Simulation summary

LAK ΔSCF on r²SCAN geometries predicts that a Si atom (bonded to 3 O at 1.62 to 1.69 Å and 1 N at 1.74 Å; 2.3 Å into the amorphous SiO2 from the electrode's outer plane) in a stack of TiN(001)–amorphous SiO₂–TiN(001) junction with O added at an areal density of 1.7 nm⁻² (remark: atoms' shifts narrowly missed their lab check; one small model of the interface; the shift's zero is unsure by a few tenths of an eV; the frozen core made Si's shifts 12% too large in test molecules) has a Si 2p BE shift (reference: mean peak position in amorphous SiO₂, 3–5.5 Å from the metal) of -0.80 eV.